1. SbTeSe in C2/m: HSE computed least direct gap 0.71 eV, computed band gap with spin-orbit coupling 0.20 eV, computed least direct gap with spin-orbit coupling 0.56 eV
2. NaLiThS₃ in P2₁/m: r²SCAN formation energy -1.87 eV per atom
3. Zn₅Ga in Amm2: r²SCAN elastic constant (C55) 14.6 GPa, elastic constant (C66) 9.2 GPa
4. Cu₂SiTe₄ in P4̄2m: r2SCAN+rVV10 band centre from the Fermi level (filled shells, Te 5p) -2.80 eV